{"compound": "clean Rh(111)", "system": "O atom (in Cl3MoO; bonded to Mo) of the adsorbed product of the step MoOCl4 → MoOCl3* + Cl*, coverage 1.01 per nm²", "method": "RPBE ΔSCF on r²SCAN+rVV10 geometries", "remark": "not checked against measurements; the product may have lower forms", "BE(O 1s) + Φ(adsorbate-free surface) − BE(O 1s, O bonded to Mo in MoOCl4 gas) [eV]": -4.10}
{"compound": "Mo3Si", "space_group": "Pm-3n", "system": "Zr on Si's site, rich limits set by the pure elements or spontaneous vacancies, ignoring other compounds", "method": "RPBE on r²SCAN geometries", "remark": "not checked against measurements", "dissolution energy of Zr from bulk Zr (Mo-rich) [eV]": 1.26, "dissolution energy of Zr from bulk Zr (Si-rich) [eV]": 2.48}
{"compound": "the gas-phase dissociation Mg(OH)(dmap)⁺ (rearranged) → Mg(OH) + dmap⁺ (rearranged)", "system": "dmap: 1-dimethylamino-2-propoxo", "method": "ωB97M-V//ωB97X-D3(BJ)", "remark": "not checked against measurements", "dissociation energy at 0 K [eV]": 1.17}
{"compound": "clean m-ZrO2(-111)", "system": "Si atom (bonded to H and 3 C) of intact adsorbed SiHMe3, coverage 0.75 per nm²", "method": "r²SCAN ΔSCF on r²SCAN+rVV10 geometries", "remark": "its lab check passed, but had no case like this; at best metastable, as a reacted form is lower", "Si 2p3/2 binding energy (referenced to the vacuum level of the adsorbate-free surface, calibrated to one measured line) [eV]": 105.90}
{"compound": "Ga2O3 in the amorphous phase", "system": "O atom (neighbours Ga at 1.84 Å (which has 4 O), Ga at 1.86 Å (4 O), Ga at 1.89 Å (4 O); 3.93 Å from the defect) at an O vacancy holding one H (charge 0; as H on metal; the missing O was bonded to 3 Ga; nearest metals Ga at 1.5 Å, Ga at 2.0 Å, Ga at 3.0 Å, Ga at 3.2 Å and Ga at 3.3 Å)", "method": "LAK on r²SCAN geometries", "remark": "a learned potential made the glass; this form is never the stable one in HSE06", "s-projected atomic spin population (PAW sphere) [electrons]": 0.009, "α minus β p-electron population in the atom's PAW sphere [electrons]": 0.071}
{"compound": "rock salt GaN with Sr on 4.17% of the cation sites and Ge on 4.17% of the cation sites", "system": "stress-free, one quasi-random Ga44Sr2Ge2N48 cell", "method": "r²SCAN+rVV10", "remark": "this method missed its lab check", "ΔE vs. wurtzite (B4) [meV per formula unit]": 837.5}
{"compound": "gas-phase ligand exchange between AlF3 and GeH4 to form AlHF2 and GeH3F", "method": "PW6B95-D3(BJ)//ωB97X-D3(BJ)", "remark": "not checked against measurements", "enthalpy change of the reaction at 298 K [kJ mol⁻¹]": 108.7}
{"compound": "low-density non-crystalline InGaZnO4 (mass density 4.75 g/cm³)", "system": "O atom (neighbours Ga at 1.80 Å (which has 4 O), Ga at 1.86 Å (4 O), Ga at 2.27 Å (4 O); 2.59 Å from the defect) at an O vacancy (charge 0; the missing O was bonded to 2 In and 1 Ga; nearest metals Ga at 1.4 Å, In at 2.0 Å, In at 2.0 Å, Ga at 3.1 Å and Zn at 3.1 Å)", "method": "LAK on r²SCAN geometries", "remark": "such values missed their lab check; a learned potential made the glass", "nuclear quadrupole coupling constant C_Q of ¹⁷O [MHz]": 5.17, "η_Q": 0.46}